Calculated properties

Calculations on GaAlAs2 (P-4m2) with C on 1.56% of the As sites (3.4×10²⁰ cm⁻³) (ordered alloy, periodic array of neutral dopants, at the undoped r2SCAN lattice, no spin-orbit coupling) with TASK on r2SCAN geometries (remark: not checked against measurements) yield an energy of the conduction valley at Γ relative to the band edge (undoped host) of 0.161 eV, a change on doping in the energy of the conduction valley at Γ relative to the band edge of -0.037 eV, an energy of the conduction valley at 0.94 of the way from Γ to M relative to the band edge (undoped host) of 0.354 eV and a change on doping in the energy of the conduction valley at 0.94 of the way from Γ to M relative to the band edge of 0.012 eV.